DFT results

diamond cubic Si, S_Si–B_Si, charge +1, atom: S with 3 Si at 2.33 Å and 1 B at 3.00 Å, part of the defect by r2SCAN ΔSCF (remark: such values missed their lab check, which had only other elements; one k-point can split like atoms by about 0.3 eV) → initial-state contribution to the S 2p core-level shift relative to substitutional S on the Si site in charge state 0 0.33 eV